Computed values

Li₄Fe₃O₈ (lithium iron oxide) in C2 was studied in r²SCAN+U, where its total magnetic moment per atom equals 0.0 μB per atom.
Within r2SCAN, ErAlN₂ (erbium aluminum nitride) in R3̄m (remark: 4f moments left out) is found to have a total magnetic moment per atom of 0.0 μB per atom.
RbNa₂AuO₂ (rubidium sodium gold oxide) in Pnnm was studied in r2SCAN, where its total magnetic moment per atom equals 0.0 μB per atom.
Within r2SCAN, Li₂LaGe₂ (lithium lanthanum germanide) in I4/mmm is found to have a total magnetic moment per atom of 0.0 μB per atom.
Within r²SCAN+rVV10, SnBr₂F₂ in I4/mmm is found to have a total magnetic moment per atom of 0.0 μB per atom.
Within r²SCAN+U, LaCrO4 in P21/c (remark: the magnetic order is undecided) is found to have a total magnetic moment per atom of 0.2 μB per atom.
Within r²SCAN+rVV10, K4V5O14 in C2 (remark: the magnetic order is undecided) is found to have a total magnetic moment per atom of 0.0 μB per atom.
Within r²SCAN+rVV10, Al(IO₃)₃ in P6₃ is found to have a total magnetic moment per atom of 0.0 μB per atom.
Within r2SCAN, LiTmF₄ (lithium thulium fluoride) in P2₁/m (remark: 4f moments left out) is found to have a total magnetic moment per atom of 0.0 μB per atom.
ZnFe₃O₆ (zinc iron oxide) in R3 was studied in r²SCAN+U, where its total magnetic moment per atom equals 0.0 μB per atom.
Ti₄SiC₅ in I4/m was studied in PBE, where its total magnetic moment per atom equals 0.0 μB per atom.
Within PBE, VNiGe (vanadium nickel germanide) in Pnma is found to have a total magnetic moment per atom of 0.0 μB per atom.
Cr₄Ge₂O₉ in C2/m was studied in r²SCAN+U, where its total magnetic moment per atom equals 0.0 μB per atom.
Within HSEsol, LaHS in P63/mmc is found to have a total magnetic moment per atom of 0.0 μB per atom.
Ag₂BiNbO₆ (silver bismuth niobium oxide) in R3 was studied in r2SCAN, where its total magnetic moment per atom equals 0.0 μB per atom.
Within r2SCAN, Cs2TlYF6 in Fm-3m is found to have a total magnetic moment per atom of 0.0 μB per atom.
CdNi₂F₆ (cadmium nickel fluoride) in P4₂/mnm was studied in r²SCAN+U, where its total magnetic moment per atom equals 0.0 μB per atom.
Li₅V₃O₈ (lithium vanadium oxide) in C2/m was studied in r²SCAN+U, where its total magnetic moment per atom equals 0.0 μB per atom.
BaZrF₆ (barium zirconium fluoride) in Cmcm was studied in PBE, where its total magnetic moment per atom equals 0.0 μB per atom.
Sr₂InRuO₆ (strontium indium ruthenium oxide) in P2₁/c was studied in PBE, where its total magnetic moment per atom equals 0.0 μB per atom.
Within PBE, Cs₃AgO (cesium silver oxide) in P6₃/mmc is found to have a total magnetic moment per atom of 0.0 μB per atom.
Within r2SCAN, KAgCuF₆ (potassium silver copper fluoride) in C2/c is found to have a total magnetic moment per atom of 0.0 μB per atom.
Ba₂Cu₂MnO₂Se₂ in I4/mmm was studied in r2SCAN, where its total magnetic moment per atom equals 0.0 μB per atom.
Within r2SCAN, RbLaHf2O6 in P4/nbm is found to have a total magnetic moment per atom of 0.0 μB per atom.